Simulation summary

Formula	System	Theory	Remark	¹⁷O quadrupolar coupling constant C_Q [MHz]	η_Q
amorphous InGaZnO4 quenched at 3 K/ps	O atom (bonded to 3 In and 1 Zn; 3.54 Å from the defect) at an O vacancy holding one H (charge -1; as H on metal; the missing O was bonded to 2 In and 1 Ga; nearest metals Ga at 1.7 Å, In at 1.8 Å, In at 2.2 Å, Ga at 3.3 Å and Zn at 3.5 Å)	r²SCAN	such values missed their lab check; a learned potential made the glass; it may ionize in a larger cell; metals trap two of the electrons, and in HSE06 such forms are almost never as stable as charge +1	-2.59	0.58